Calculated properties

Calculations on an O atom (bonded to 1 In, 1 Ga and 2 Zn at 1.90 to 2.19 Å) in amorphous InGaZnO4 (cooled at 270 K/ps) (defect-free, quenched sample 1) with HSE06 on r2SCAN geometries (remark: such values missed their lab check; a learned potential made the glass) yield a ¹⁷O C_Q of 2.70 MHz.